compound & symmetry & method & theoretical energy band gap [eV] \\
\hline
KH2ICl8 & P-1 & hybrid DFT (HSE06) & 2.74 \\